DFT results

pyrite-type palladium diarsenide, (001) surface, t_film = 6.0 Å; MACE-MPA-0 (machine-learned potential); surface energy σ 0.64 J m⁻²
intermetallic Ni2Cu5 (No. 12), (100) surface, t_film = 8.2 Å; DFT-PBE (remark: doubtful: it includes the strain energy of another functional's geometry); surface energy σ 1.67 J m⁻²